Q: What does r²SCAN give for a $\mathrm{Pb_{Sb}}$ center in diantimony tritelluride (space group Fdd2) (1/12 substitution) (remark: doubtful: the cells may differ in a second way, such as a distortion that only some of them made, so their differences needn't come from the stated change)?
A: The ΔE$_{sub}$ is -0.57 eV.

Q: What does MACE-MPA-0 (machine-learned potential) give for a $\mathrm{Sb_{Hf}}$ center in hafnium nickel silicide HfNi$_2$Si$_2$ (space group I4/mmm) (1/5 substitution)?
A: The ΔE$_{sub}$ is 3.97 eV.

Task: estimate the PET-OMat-S (machine-learned potential) result for a $\mathrm{W_{Ti}}$ center in titanium iron cobalt antimonide Ti$_2$FeCoSb$_2$ (space group P$\bar{4}$m2) (1/8 substitution).
Answer: ΔE$_{sub}$ 1.13 eV

Task: estimate the GAM result for a $\mathrm{Fe_{Rh}}$ center in A15 RhCr$_3$ (1/8 substitution) (remark: doubtful: it includes the strain energy of another functional's geometry).
Answer: ΔE$_{sub}$ 3.65 eV

Q: What does OFR2 give for a $\mathrm{Mn_{Fe}}$ center in Zr-Fe-Au compound ZrFe$_4$Au (space group F$\bar{4}$3m) (1/16 substitution) (remark: doubtful: it includes the strain energy of another functional's geometry)?
A: The ΔE$_{sub}$ is 0.19 eV.

Q: What does MACE-MPA-0 (machine-learned potential) give for a $\mathrm{Ti_{Au}}$ center in body-centered cubic gold (1/32 substitution)?
A: The ΔE$_{sub}$ is -0.91 eV.

Q: What does LDA give for a $\mathrm{Mo_{Hf}}$ center in Hf-Pd-Cu-Ga compound HfPdCuGa (space group F$\bar{4}$3m) (1/8 substitution) (remark: doubtful: it includes the strain energy of another functional's geometry)?
A: The ΔE$_{sub}$ is 2.20 eV.

Q: What does BEEF-vdW give for a $\mathrm{Pb_{In}}$ center in La-Cu-In compound LaCuIn (space group P31m) (1/9 substitution)?
A: The ΔE$_{sub}$ is 0.18 eV.